Calculated properties

In2Pb (Fm-3m) / DFT (LDA) / formation energy: 0.15 eV/atom
Na5InF8 (R-3m) / MN15-L / calculated band gap: 4.48 eV